Calculated properties

NaPbF$_3$(12$\bar{3}$2) surface in R3c, rhombohedral by r²SCAN => γ$_{surf}$ 0.39 J/m2
K$_2$VTe$_3$O$_{12}$(12$\bar{3}$2) surface in R$\bar{3}$m, rhombohedral by r²SCAN => γ$_{surf}$ 0.76 J/m2
BeP$_2$(11$\bar{1}$) surface in C2/c, monoclinic by r²SCAN+rVV10 => γ$_{surf}$ 1.06 J/m2
Ti$_2$VMo$_2$(0001) surface in R$\bar{3}$m, rhombohedral by r²SCAN => γ$_{surf}$ 2.41 J/m2
B2 PdBe in Pm-3m, (211) surface by r²SCAN => γ$_{surf}$ 1.92 J/m2
NdRhGe3 in I4mm, (112) surface by r²SCAN => γ$_{surf}$ 1.03 J/m2
SnSe$_3$(001) surface in P2$_1$/m, monoclinic by r²SCAN+rVV10 => γ$_{surf}$ 0.24 J/m2
Mg3MnTe4 in P-4m2, (114) surface by r²SCAN => γ$_{surf}$ 0.39 J/m2
CaZn$_2$Ge$_2$(114) surface in I4/mmm, tetragonal by r²SCAN => γ$_{surf}$ 0.64 J/m2
MgAl$_2$O$_4$(010) surface in P2$_1$/m, monoclinic by r²SCAN => γ$_{surf}$ 1.13 J/m2 [experiment: MgAl2O4 (spinel, Fd-3m): mean surface energy = 1.8 J/m² (surface enthalpy, derived indirectly, oxide melt solution calorimetry)]
Zn$_3$BeTe$_4$(211) surface in P$\bar{4}$3m, cubic by r²SCAN => γ$_{surf}$ 0.50 J/m2
Ti$_3$Fe$_5$P$_4$(112) surface in Pm, monoclinic by r²SCAN => γ$_{surf}$ 1.82 J/m2
Er$_2$PtAu(112) surface in Pmc2$_1$, orthorhombic by r²SCAN => γ$_{surf}$ 1.28 J/m2
Y2Ti3O9 in Pnma, (010) surface by r²SCAN => γ$_{surf}$ 1.22 J/m2
Ba$_2$Zn$_3$In$_5$(101) surface in Ibam, orthorhombic by r²SCAN => γ$_{surf}$ 0.69 J/m2
TmPdP(210) surface in Pnma, orthorhombic by r²SCAN+rVV10 => γ$_{surf}$ 1.34 J/m2
Hf$_2$NbIn(010) surface in Cmcm, orthorhombic by r²SCAN => γ$_{surf}$ 1.76 J/m2
LiAcBi in P-6m2, (0001) surface by GGA-PBEsol => γ$_{surf}$ 0.86 J/m2
SrZnBi2 (1 0 0) in I4/mmm, #139 by r²SCAN+rVV10 => γ$_{surf}$ 0.63 J/m2
Zr2N in P42/mnm, (210) surface by r²SCAN => γ$_{surf}$ 2.03 J/m2
AgCdInS$_3$(010) surface in Cm, monoclinic by r²SCAN => γ$_{surf}$ 0.43 J/m2
Y$_3$NiGe$_2$(101) surface in Pnma, orthorhombic by r²SCAN+rVV10 => γ$_{surf}$ 1.23 J/m2
Ac$_3$N$_2$(01$\bar{1}$5) surface in R$\bar{3}$m, rhombohedral by r²SCAN => γ$_{surf}$ 0.54 J/m2
Y$_2$AlGe$_2$Si(100) surface in Pnma, orthorhombic by r²SCAN => γ$_{surf}$ 0.84 J/m2
TmGaO$_3$(11$\bar{2}$0) surface in P6$_3$cm, hexagonal by r²SCAN => γ$_{surf}$ 1.02 J/m2
CaNb2O(P4O13)(P2O7) in C2/m, (201) surface by r²SCAN (remark: may be polar) => γ$_{surf}$ 1.04 J/m2
Cd3BeS4 in I-42m, (102) surface by r²SCAN+rVV10 => γ$_{surf}$ 0.61 J/m2
Tm$_4$NiIn(111) surface in F$\bar{4}$3m, cubic, no spin by r²SCAN => γ$_{surf}$ 1.15 J/m2
MgBeSn$_2$P$_4$(103) surface in I$\bar{4}$, tetragonal by r²SCAN+rVV10 (remark: may be polar) => γ$_{surf}$ 1.04 J/m2
K2RuCl6 in C2/m, (100) surface plane by r²SCAN => γ$_{surf}$ 0.09 J/m2
Co$_3$Ni$_8$(010) surface in C2/m, monoclinic by r²SCAN => γ$_{surf}$ 2.55 J/m2
Ga$_5$P$_3$Se$_3$(010) surface in Pmm2, orthorhombic by r²SCAN+rVV10 => γ$_{surf}$ 0.79 J/m2